Computed values

Q: What does BEEF-vdW give for tetragonal La$_{2}$NBi (P4/nmm)?
A: The computed E$_{g}$ is 0.00 eV.

Q: What does PBEsol give for ZrMoO4 (Cmmm)?
A: The computed E$_{g}$ is 0.00 eV.

Task: estimate the r2SCAN result for Nb3Mo2Co (P4/mmm).
Answer: computed E$_{g}$ 0.00 eV

Task: estimate the HISS result for Sr2ZrSnO6 (P21/c).
Answer: computed E$_{g}$ 6.97 eV

Task: estimate the r²SCAN+D3(BJ) result for Al2W5 (R-3m).
Answer: computed E$_{g}$ 0.00 eV

Task: estimate the LDA result for monoclinic WMoS$_{3}$Se (Pm).
Answer: computed E$_{g}$ 0.86 eV

Task: estimate the HSE06 result for tetragonal BaAl$_{2}$Ge$_{2}$ (barium aluminum germanide) (I4/mmm).
Answer: computed E$_{g}$ 0.00 eV

Task: estimate the HSE03 result for ThCs₂I₆ (1 1 1) (Fm3̄m) (thickness t = 6.9 Å).
Answer: computed E$_{g}$ 4.06 eV